Calculated properties

Compound & Symmetry & Functional & Magnetic moment [μB per atom] \\
\hline
CoSi2Ta & Pnma & PBE & 0.00 \\